{"compound": "ZrNBr", "system": "2D form, -1% biaxial strain in its plane", "method": "PBEsol", "conduction band minimum below the vacuum level [eV]": 4.57}
{"compound": "Sb2Se3", "system": "sheet", "method": "PBE", "conduction band minimum below the vacuum level [eV]": 4.45}